crystal, space group, method, calculated non-polar reference's band gap [eV]
rhombohedral SrBi2HfO6, R3, r²SCAN, 3.10
monoclinic BaGaH5, P2_1, r²SCAN, 2.47
BaCaGa4O8, Imm2, r²SCAN, 3.44
Sr2FeScO5, Cmc21, r²SCAN+U, 1.27
triclinic Mg2HfVO6, P1, r²SCAN+U, 1.00
monoclinic K3Na2LiTeO6, Cc, r²SCAN, 3.13
rhombohedral Zn2InSbO6, R3, r²SCAN, 1.95
rhombohedral BiMg2FeO6, R3, r²SCAN+U, 1.31
CaLaAl3O7, P21, r²SCAN, 4.78
monoclinic Li(H2SeO3)(HSeO3), Pc, r²SCAN, 4.98
Ba4CoTa10O30, Imm2, r²SCAN+U, 2.89
Zn2Sc2O5, R3m, r²SCAN, 2.16